DFT results

Al₂Tl₂SSe₃ (space group P3m1) by revPBE → calculated smallest direct gap 0.744 eV
marcasite-type FeSe2 (space group Pnnm) by GLLB-SC → calculated smallest direct gap 1.576 eV
CaLiP (space group P6̄2m), +2% biaxial (0001) strain at constant perpendicular cell length by LDA → calculated smallest direct gap 1.271 eV
AlSc₃N₄ (space group Cmmm) by GGA-PBE → calculated smallest direct gap 0.198 eV
TiHfSe₄ (space group Pc) by GGA-PBE → calculated smallest direct gap 0.384 eV
Al₃GaSb₂As₂ (space group Pm), +2% strain applied along the [010] axis by GW (G₀W₀@PBEsol) → calculated smallest direct gap 0.858 eV
MoSe₂ (molybdenum diselenide), 2D sheet by LAK → calculated smallest direct gap 1.476 eV
BiTiBaLiO₆ (space group F4̄3m), under 12 GPa pressure by GGA-PBE → calculated smallest direct gap 1.217 eV